At the r2SCAN+rVV10 shifted to the HSE06 gap level, CsYGeS3 (space group P21/m) shows a long-wavelength limit of the optical refractive index n∞ of 2.41, an electronic part of the relative permittivity (εel) of 5.83, a refractive index n (λ = 589 nm) of 2.70, a Δn(λ → ∞) of 0.386, a Δn at 589 nm of 0.753 and a photon energy hν at the 1 per micron onset of direct absorption of 1.89 eV.
At the r2SCAN+rVV10 shifted to the HSE06 gap level, FrMgP (space group P4/nmm) shows a long-wavelength limit of the optical refractive index n∞ of 2.59, an electronic part of the relative permittivity (εel) of 6.69, a refractive index n (λ = 589 nm) of 2.98, a Δn(λ → ∞) of 0.040, a Δn at 589 nm of 0.115 and a photon energy hν at the 1 per micron onset of direct absorption of 1.96 eV.
According to r2SCAN+U shifted to the HSE06 gap, ZnV₂O₄ (space group No. 88) has a long-wavelength limit of the optical refractive index n∞ of 2.16, an electronic part of the relative permittivity (εel) of 4.67, a refractive index n (λ = 589 nm) of 2.28, a Δn(λ → ∞) of 0.100, a Δn at 589 nm of 0.154 and an Abbe number of 9.1.
According to r2SCAN+rVV10 shifted to the HSE06 gap, Tl₃Nd₂NpS₆ (space group No. 12) has a long-wavelength limit of the optical refractive index n∞ of 2.59, an electronic part of the relative permittivity (εel) of 6.70, a refractive index n (λ = 589 nm) of 2.86, a Δn(λ → ∞) of 0.075, a Δn at 589 nm of 0.243 and a photon energy hν at the 1 per micron onset of direct absorption of 2.35 eV.